Computed values

transition-state theory on HSE06-D3(BJ)//r²SCAN+rVV10 with a ωB97M-V cluster correction gives the reaction O-H* + SnBr4 → O-SnBr3* + HBr (first ligand exchange) on (101) face of α-cristobalite (SiO2) bearing 4.9 single silanols (≡Si–OH) per square nanometre (calculated in a cell of 1.63 square nanometers) (remark: r2SCAN+rVV10 missed its lab check on barriers; the products lie above the transition state) a log10(r/s⁻¹) per free site from the gas at 1 Torr and 100 °C of -4.2, a log10(r/s⁻¹) per free site from the gas at 1 Torr and 200 °C of -3.6, a log10(r/s⁻¹) per free site from the gas at 1 Torr and 300 °C of -3.2, a log10(r/s⁻¹) per free site from the gas at 1 Torr and 400 °C of -2.8, a log10 surface reaction rate constant (s⁻¹, from the adsorbed state, 100 °C) of -0.4 and a log10 surface reaction rate constant (s⁻¹, from the adsorbed state, 200 °C) of 2.1.
transition-state theory on RPBE//r²SCAN+rVV10 predicts that the etch step (*Ge)GeF3 + H2O(g) → *GeH + GeF3(OH)(g) (H2O breaking the last Ge-Ge back bond; once the site has reacted with 2 HF) on Ge(111):H (1 H per top Ge) (computational cell spanning 1.25 nm² in the surface plane) (remark: r2SCAN+rVV10 missed its lab check on barriers) has a log10(r/s⁻¹) for barrier crossing per vacant site from the gas at 1 Torr and 25 °C of -21.9, a log10(r/s⁻¹) for barrier crossing per vacant site from the gas at 1 Torr and 250 °C of -11.0 and a log10(r/s⁻¹) for barrier crossing per vacant site from the gas at 1 Torr and 600 °C of -5.0.
transition-state theory on HSE06-D3(BJ)//r²SCAN+rVV10 gives the etch step (*Si)(*SiF)2SiF + F2(g) → (*Si)(*SiF)SiF2 + *SiF2 (F2 breaking the Si-Si chain bond) on Si(110):F (1 F per top Si) (computational cell spanning 1.25 nm² in the surface plane) (remark: r2SCAN+rVV10 missed its lab check on barriers; a lower path may exist; for an etchant aimed at that atom, though a free one may go elsewhere) a log10(r/s⁻¹) for barrier crossing per vacant site from the gas at 1 Torr and 25 °C of -2.0, a log10(r/s⁻¹) for barrier crossing per vacant site from the gas at 1 Torr and 250 °C of 0.4 and a log10(r/s⁻¹) for barrier crossing per vacant site from the gas at 1 Torr and 600 °C of 1.8.